First-principles data

IrO2 in Pa-3, Se substituting for Ir, 1 in 16 by DFT-r2SCAN -> density of states within about 0.4 eV of the Fermi energy 0.568 states/eV per atom
Rh2Ba8AsP in P-1 by PET-OMat-S (machine-learned potential) -> transverse acoustic velocity vT in polycrystalline form 1.611 km s⁻¹, Debye temperature (elastic) 145.1 K
Cd5ZnS2SeTe3 in Cm by PET-OMat-S (machine-learned potential) -> Voigt–Reuss–Hill shear modulus 15.93 GPa, Hill Young's modulus EH 42.41 GPa, maximum zone-centre vibrational frequency of the computational cell 261.6 cm^-1, energy relative to the composition-weighted average of Cd6S2SeTe3 and Zn6S2SeTe3 in their Cm forms 6.676 meV atom⁻¹, Poisson's ratio (Voigt–Reuss–Hill average) 0.331, speed of sound (longitudinal, polycrystalline) 3.473 km s⁻¹
Mg2IrZn2 in C2/c by PET-OMAD-S (machine-learned potential) -> heat of formation -0.26 eV atom⁻¹